Calculated properties

diamond cubic Si (space group Fd-3m), substitutional gold adjacent to substitutional selenium, charge 0, spin 1/2, about Cs symmetry, nucleus: Se with 3 Si at 2.42 Å and 1 Au at 2.76 Å, part of the defect, 2.76 Å from the atom with the most spin; DD-PBE0 on HSE06 geometries (remark: sensitive to the k-mesh; rough, as it's sensitive to the k-mesh; the isotropic part lacks core polarization); Fermi contact hyperfine parameter a of ⁷⁷Se -10.7 MHz; anisotropic ⁷⁷Se hyperfine coupling constant b (A∥ = a + 2b) 2.14 MHz